crystal & space group & case & functional & remark & result \\
\hline
decomposition of surface-bound RhH(PF$_3$)$_4$ to surface-bound Rh(PF$_3$)$_4$ and H on Rh(111) with 7.6 coadsorbed O atoms per nm² & - & cell cross-section 1.57 nm^2 & harmonic transition-state theory on r²SCAN+rVV10//rev-vdW-DF2 & the same calculation in rev-vdW-DF2 missed its lab check on clean surfaces' barriers; the layer has a lower arrangement that the search missed; the search may have missed a lower arrangement of the layer; the slab's lower magnetic state isn't used; may be too fast, as any rise to the separated fragments isn't counted & decadic logarithm of the reactive sticking coefficient at 300 °C in the absence of blocking by the layer -4.5 \\
In-Ga-O in the amorphous phase (In:Ga at. ratio 1:2) & - & O atom (neighbours Ga at 1.83 Å (which has 3 O), Ga at 1.85 Å (4 O), Ga at 2.19 Å (4 O); 1.78 Å from the defect) at an O vacancy holding one H (charge 0; as H on metal; the missing O was bonded to 3 Ga; nearest metals Ga at 1.6 Å, Ga at 2.2 Å, Ga at 2.6 Å, Ga at 2.8 Å and Ga at 3.1 Å) & LAK on r²SCAN geometries & not checked against measurements; a learned potential made the glass; this form is never the stable one in HSE06 & ¹⁷O isotropic hfcc -55.8 MHz; smallest-magnitude principal value of the ¹⁷O hyperfine tensor -39.7 MHz; ¹⁷O hyperfine principal value (intermediate in magnitude) -40.1 MHz; principal ¹⁷O hyperfine coupling constant of largest magnitude -87.5 MHz \\
freestanding ZrO$_2$ membrane with (100) faces and 6 cation layers, derived from the polar oIII polymorph (Pca2_1) & - & c as the polar axis, adsorbate-free 1×2 supercell of area 51 Å² containing 2 Lu_Zr and 1 V_O, dopants in the first cation layer from the surface & r²SCAN+rVV10 & not checked against measurements; the doped film is only metastable & Lu solution energy with bixbyite Lu$_2$O$_3$ as source and monoclinic ZrO$_2$ as sink 0.302 eV per Lu; vacuum-level offset of the doped film minus that of the undoped film (dopant-side face relative to the opposite face) -0.55 eV \\
Fe-doped 2H-MoSe$_2$ (P63/mmc) with 4.17% of Mo sites substituted (6.7×10²⁰ cm⁻³) & - & no SOC, bulk layered, periodic neutral dopants at the undoped r2SCAN+rVV10 lattice constants, mm2 site & r²SCAN on r²SCAN+rVV10 geometries & not checked against measurements; another form is close in energy, and other methods may prefer it; other states lie between the host-like edges & calculated ΔE$_g$ on doping (host-like band edges) -0.037 eV \\
the aqueous cleavage of the Si-O bond of Si-OH at a corner of the cage Si4O6, whose other corners bear H (a cluster model of SiO2) by acid hydrolysis with H3O⁺ & - & 3 further explicit waters, etchant at 1 mol/L, associative path & PBE0-D3(BJ)/SMD//B3LYP-D4 & this method missed its lab check; probably too high, as the hydronium must stay beside the bond & Gibbs free energy of the reactant complex relative to the separated reactants at 25 °C 25.6 kJ/mol; ΔG of TS1 for Si-O bond formation at 25 °C with respect to the separate reactants 69.0 kJ/mol; ΔG of the first intermediate (adduct) vs. separated reactants at 25 °C 59.0 kJ/mol; relative free energy of the second transition structure (H transfer) at 25 °C, with the sum of the isolated reactants set to zero 65.3 kJ/mol; ΔG(separated reactants → adduct Int2) at 25 °C 64.9 kJ/mol; Gibbs energy ΔG of transition state 3 (hydrogen transfer step) with respect to infinitely separated reactants at 25 °C 70.8 kJ/mol \\
gaseous IrH(CH3O)Cl3 & - & - & PW6B95-D3(BJ)//ωB97X-D3(BJ) & the singlet is spin-contaminated, so the true gap may be twice this; strong spin-orbit coupling is left out & spin-state splitting (singlet minus triplet) 15.0 kJ/mol \\
α-Al$_2$O$_3$ (0001) (hydroxylated, bridging OH: 15.3 nm⁻²) & - & C atom (bonded to H, O and 2 C; one of 3 alike) of intact adsorbed Al(OiPr)3, adsorbed at an areal density of 0.73/nm² & PBEsol ΔSCF on r²SCAN+rVV10 geometries & not checked against measurements & core-level C 1s binding-energy shift (relative to C bonded to H, O and 2 C in gaseous Al(OiPr)3) -1.08 eV \\
O vacancy with 2 added H atoms near the amorphous HfO$_2$/amorphous Al$_2$O$_3$ interface & - & a-Al$_2$O$_3$ side of interface 1, d = 0.1 Å & HSE06 & one site in one model; a metastable level; this method missed its lab check & thermodynamic transition level ε(+1/0) relative to the valence band maximum of amorphous HfO$_2$ 2.36 eV \\
surface reaction MoF$_5$_ads → MoF$_4$_ads + F_ads on Mo(110) with 7.1 × 10¹⁴ cm⁻² of preadsorbed CH$_3$ & - & cell cross-section 1.12 nm^2 & r²SCAN+rVV10//rev-vdW-DF2 & the same calculation in rev-vdW-DF2 missed its lab check on clean surfaces' barriers; the barrier may be too high, as the path starts above the reactants' lowest state & transition-state level on the energy profile, with the gas-phase reactant as zero -2.63 eV; E$_{TS}$(covered) − E$_{TS}$(clean), both relative to the gas phase 1.81 eV \\
freestanding ZrO$_2$ membrane with (010) faces and 6 cation layers, derived from the polar oIII polymorph (Pca2_1) & - & polar axis: c, adsorbate: O as peroxide, atoms added per face per cell: 2, cell area: 27 Å² & PBEsol on r²SCAN+rVV10 geometries & not checked against measurements; the bare film is only metastable & chemisorption energy per O from O$_2$ as a peroxo species on the bare film (negative when favoured) 0.036 eV \\
layered hexagonal (held flat) AlN with Ca on 16.7% of the cation sites and Ti on 16.7% of the cation sites & - & clamped to the wurtzite phase's (0001) plane at +2% biaxial strain, one quasi-random Al32Ca8Ti8N48 cell & HSE06 on r²SCAN+rVV10 geometries & this method missed its lab check & calculated E$_{gap}$ (counting any defect levels) 1.48 eV \\
cubic Sc2O3 & Ia-3 & N on O's site, net spin 0 μB at charge +1 and 1 μB at charge 0 & DD-r²SCAN & a lower electronic state was found; one vibration describes it poorly; such values missed their lab check & dimensionless Huang–Rhys coupling constant S for the defect relaxing in charge state +1 from its charge 0 geometry 29; accepting-mode phonon energy ħΩ for charge state +1, along the +1/0 configuration coordinate 78 meV; dimensionless Huang–Rhys coupling constant S for the defect relaxing in charge state 0 from its charge +1 geometry 84; accepting-mode phonon energy ħΩ for charge state 0, along the +1/0 configuration coordinate 48 meV \\
GaAs & - & v$_{As}$-H$_{i}$ pair, charge +2, C3v symmetry, atom: the defect's H, with 1 Ga as neighbours & r2SCAN & - & single-atom spring constant k$_{max}$ along the stiffest direction with all other atoms clamped 9.86 eV/Å²; on-site force constant along the intermediate principal axis (all other atoms fixed) 0.99 eV/Å²; smallest eigenvalue of the on-site force-constant matrix with all other atoms held fixed 0.99 eV/Å²; ΔZPE (H − D, harmonic approximation) 48 meV \\
In-Ga-O in the amorphous phase (In:Ga at. ratio 1:1) & - & O atom (bonded to 3 In at 2.07 to 2.19 Å), defect-free, melt-quenched sample 5 & r2SCAN & such values missed their lab check; a learned potential made the glass & nuclear quadrupole coupling constant C_Q of ¹⁷O 5.71 MHz; electric field gradient asymmetry parameter 0.52 \\
amorphous GeSe2 & - & one HF molecule, at one cell's bottleneck, centred 2.07 Å from the nearest atom of the undisturbed glass, closest contact H to Se 2.05 Å & transition-state theory on r²SCAN+rVV10 & not checked against measurements; a learned potential made the glass; may hold only below about 10^4 Pa; a lower path may be missing; uncertain by an order of magnitude or more; a real film may be far more permeable & log₁₀ gas permeability in mol·m/(m²·s·Pa), that cell, dilute limit, 25 °C -17.6 \\
Ga-Zn-O in the amorphous phase (Ga:Zn at. ratio 5:1) & - & Ga atom (bonded to 5 O at 1.91 to 1.98 Å), defect-free, melt-quenched sample 7 & HSE06 on r²SCAN geometries & such values missed their lab check; a learned potential made the glass & ⁷¹Ga quadrupole coupling constant (C_Q) 21.4 MHz \\
CH$_3$* on Al/Ir-terminated IrAl(110) with 7.8 CH$_3$/nm² preadsorbed & - & cell cross-section 1.02 nm^2 & r²SCAN+rVV10//rev-vdW-DF2 & the same calculation in rev-vdW-DF2 missed its lab check on clean surfaces & E$_{ad}$ (negative = bound) -1.02 eV; adsorption energy penalty vs. the clean surface (positive = weaker binding) 0.91 eV \\
hydroxylated monoclinic HfO2(-111), with 2.3 terminal OH and 2.3 bridging OH per nm², after 4.6 exchanges per nm² of OH for F & - & one impact of a neutral 25 eV Ar atom, incident along the normal, on a line that passes 1.81 Å from O 0.2 Å below the top and 0.91 Å from O 1.0 Å below the top, slab at 0 K, at the moment of the greatest force on the projectile & r²SCAN molecular dynamics & one trajectory, not a mean & net force on the projectile 34.2 eV/Å; projectile distance to the closest oxygen atom 1.76 Å; projectile position along the inward surface normal, with the highest host atom as zero -0.27 Å; kinetic energy of the projectile 6.90 eV \\
elementary step SiH$_2$Cl$_2$* → SiH$_2$Cl* + Cl* on the Si-precovered (15.8 per nm²) Si-terminated PtSi(011) surface, axes b < a < c & - & cell cross-section 1.58 nm^2 & RPBE//rev-vdW-DF2 & the search may have missed a lower arrangement of the layer; the reactant is unbound in this method, so this means little & E$_a$ from the adsorbed reactant 0.70 eV \\
clean diamond(100)-(2×1) surface with symmetric dimers & - & Cl atom (bonded to Hf; Cl-Hf 2.35 Å) of intact adsorbed HfCl4, adsorbed at an areal density of 0.99/nm² & PBEsol ΔSCF on r²SCAN+rVV10 geometries & its lab check passed, but had no case like this; a lower magnetic state wasn't used & Cl 2p3/2 binding energy (referenced to the vacuum level of the adsorbate-free surface, calibrated to one measured line) 204.22 eV \\
antiparallel-oriented InS-on-SnSe$_2$ heterobilayer (GaSe-type InS), AbC-AccA & - & site order bottom to top, uppercase = anion, coherently strained layers & rev-vdW-DF2 & not checked against measurements; sensitive to the choice of valence shells & perpendicular distance between facing atomic planes of neighbouring layers 3.009 Å \\
cubic Y$_2$O$_3$ & Ia$\bar{3}$, cubic & v$_{O}$-mediated Cl$_{O}$ diffusion, path: the lowest for long-range travel, charge +1 & HSE06 & a change of spin could lower the barrier; a rival form or path lies close; not checked against measurements & activation volume for migration (positive when the barrier increases with pressure) 2.0 Å3; rate of change of the diffusion barrier with equibiaxial tensile strain in the (001) plane, lowest value over orientations -88 meV/%; rate of change of the diffusion barrier with equibiaxial tensile strain in the (001) plane, highest value over orientations 50 meV/%; (∂E$_m$/∂ε)_min over orientations, uniaxial stress along [110], tension positive -98 meV/%; maximum strain derivative of the migration barrier over orientations, uniaxial stress along [110] (tensile strain positive) 83 meV/% \\
RuH$_2$(PF$_3$)$_4$* → RuH$_2$(PF$_3$)$_3$* + PF$_3$* on H-precovered, Al-terminated RuAl(100) (13.6 H/nm²) & - & cell cross-section 1.61 nm^2 & rev-vdW-DF2 & this method missed its lab check on clean surfaces' barriers; any barrier to entering the layer is left out; only an estimate, as no saddle converged & transition-state level on the energy profile, with the gas-phase reactant as zero -0.90 eV \\
a-In–Ga–Zn–O with cation ratio In:Ga:Zn = 1:2:1 & - & O atom (bonded to 2 In and 1 Ga; 3.82 Å from the defect) at interstitial H (charge -1; as a hydroxyl; nearest metals In at 2.7 Å, In at 2.9 Å, Ga at 3.1 Å, Ga at 3.2 Å and In at 3.2 Å) & r2SCAN & not checked against measurements; a learned potential made the glass; metals trap two of the electrons, and in HSE06 such forms are almost never as stable as charge +1; includes a lasting rearrangement of the glass; without the cell's charged background, about 0.2 eV higher per unit of positive charge; with the core hole its sign may differ & O 1s XPS binding energy shift (initial-state approximation) referenced to the mean of all O sites in the defect-free film 0.18 eV; O 1s binding energy shift in the initial-state approximation, relative to the same atom without the defect -0.29 eV \\
Rh interstitial in hydrogenated amorphous silicon carbonitride (a-SiCN:H, 21 at.% H) & - & q = +1, mean over supercells & DD-PBE0 on r²SCAN geometries & not checked against measurements; the glass is a bond-switching model; the guest binds to a flaw of the glass in some cells; may be too low, as a lower state was found & migration energy barrier to a distance of 10 Å, referenced to the lowest site 3.41 eV \\
H$_2$O$_2$ + Al(OH)$_2$(NHAlF$_2$(H$_2$O))(H$_2$O) → AlF$_2$(OOH)(H$_2$O) + Al(OH)$_2$(NH$_2$)(H$_2$O) in aqueous solution & - & undissociated solutes at 1 mol L⁻¹ in pure water, no explicit solvent molecules & ωB97M-V/C-PCM//B3LYP-D4 & checked against only a few measurements & reaction Gibbs energy Δ$_r$G at 25 °C -4.2 kJ/mol \\
ferroelectric orthorhombic (Pca2_1) Hf$_{0.5}$Zr$_{0.5}$O$_2$(111) sandwiched between short-circuited Pt(111) electrodes & - & 6 cation planes thick, ordered alloy, fcc Pt strained to fit the film, abrupt single-domain model, polarization counted from cubic fluorite, with 1/2 O added for each outermost cation at its top interface, polarized away from the top interface, at the interface that the polarization points toward & r²SCAN+rVV10 & not checked against measurements; an electrode reconstructed & N$_{contacts}$/A for O(film)–Pt(electrode) 6.6 per nm²; min. contact length (film O to electrode Pt) 2.06 Å; average contact length d$_{avg}$ from oxygen in the film to platinum in the electrode 2.11 Å; N$_{contacts}$/A for Hf(film)–Pt(electrode) 13.3 per nm²; min. contact length (film Hf to electrode Pt) 2.85 Å; average contact length d$_{avg}$ from hafnium in the film to platinum in the electrode 3.28 Å \\
4H-SiC & - & fluorine-on-carbon substitution paired with a vanadium-on-silicon substitution, lowest-energy configuration for each charge state & HSE06 & not checked against measurements & change in defect formation energy at -1.5% volumetric strain under hydrostatic deformation, charge state -1, Fermi level at the VBM 211 meV; change in defect formation energy at +1.5% volumetric strain under hydrostatic deformation, charge state -1, Fermi level at the VBM -215 meV; ΔE$_{form}$ (-2% biaxial strain, (001) plane, q = -1, E$_F$ at VBM) -102 meV; ΔE$_{form}$ (+2% biaxial strain, (001) plane, q = -1, E$_F$ at VBM) -215 meV; formation enthalpy change of the defect in charge state -1 with uniaxial loading along [100] to -1% strain, preferred orientation, Fermi energy at the valence-band edge -83 meV; formation enthalpy change of the defect in charge state -1 with uniaxial loading along [100] to +1% strain, preferred orientation, Fermi energy at the valence-band edge -94 meV \\
amorphous In-Zn oxide (In:Zn = 1:2) & - & In atom (bonded to 6 O at 2.15 to 2.30 Å), defect-free, quenched sample 3 & HSE06 on r²SCAN geometries & such values missed their lab check, which had only other elements; a learned potential made the glass & C_Q (e²qQ/h) of ¹¹⁵In 117 MHz \\
amorphous form of In$_2$O$_3$ & - & 11 non-hydroxyl O atoms (those within 4 Å of the defect) at interstitial H (charge +1; as a hydroxyl; nearest metals In at 2.4 Å, In at 2.7 Å, In at 2.7 Å, In at 2.8 Å and In at 2.8 Å) & r2SCAN & not checked against measurements; a learned potential made the glass; without the cell's charged background, about 0.2 eV higher per unit of positive charge & average initial-state O 1s BE shift vs. the same atoms in the defect-free cell 0.10 eV \\
reaction NbF$_5$(py)(g) + e⁻ → NbF$_5$⁻(g) + C5H5N(g) & - & py: pyridine & r²SCAN-D4//ωB97X-D3(BJ) & not checked against measurements & reaction threshold energy from thermochemistry at 0 K -0.25 eV \\
reaction Ti(CH3)2Cp2* → Ti(CH3)Cp2* + CH3* on Si/Ti-terminated Ti5Si3(0001) & - & - & harmonic transition-state theory on r²SCAN+rVV10//rev-vdW-DF2 & the same calculation in rev-vdW-DF2 missed its lab check on barriers; run without spin, with rev-vdW-DF2's change with spin added; the program warned about an electronic state; an adsorbate's ring lies on the surface, and has nearly left its metal & log10 of the reverse rate constant in s⁻¹ at 300 °C, per site at unit coverages -23.2 \\